We ran DD-PBE0 on HSE06 geometries on interstitial Ni (Niᵢ) in 4H-carborundum (4H polytype, charge +2, spin 1, about C3v symmetry, nucleus: Ni with 6 C at 2.08 to 2.26 Å and 6 Si at 2.15 to 2.56 Å, part of the defect and with the most spin) (remark: transition-metal guests' couplings missed their lab check; the orbital term is left out, and may be large) and found that its ⁶¹Ni anisotropic hyperfine interaction constant b (A∥ = a + 2b) is 0.89 MHz.
We ran PBEsol on HSE06 geometries on a substitutional Ni impurity at the Hf site (NiHf) in baddeleyite-type hafnium dioxide (charge -1, spin 1/2, about C1 symmetry, nucleus: Ni with 6 O at 1.86 to 2.22 Å, part of the defect and with the most spin) (remark: transition-metal guests' couplings missed their lab check; the ground state is unsure; the orbital term is left out, and may be large) and found that its ⁶¹Ni anisotropic hyperfine interaction constant b (A∥ = a + 2b) is -64.5 MHz.
We ran r2SCAN on HSE06 geometries on Al on Si's site next to interstitial Ni in diamond cubic Si (Fd-3m) (charge 0, spin 1/2, about Cs symmetry, nucleus: Ni with 5 Si at 2.31 to 2.38 Å and 1 Al at 2.36 Å, part of the defect and with the most spin) (remark: transition-metal guests' couplings missed their lab check; the orbital term is left out, and may be large) and found that its ⁶¹Ni anisotropic hyperfine interaction constant b (A∥ = a + 2b) is 24.5 MHz.
We ran PBEsol on HSE06 geometries on interstitial Ni (Niᵢ) in GaN (gallium(III) nitride) (charge +2, spin 1, about C3v symmetry, nucleus: Ni with 6 N at 2.08 to 2.33 Å and 6 Ga at 2.29 to 2.63 Å, part of the defect and with the most spin) (remark: transition-metal guests' couplings missed their lab check; the orbital term is left out, and may be large) and found that its ⁶¹Ni anisotropic hyperfine interaction constant b (A∥ = a + 2b) is 4.23 MHz.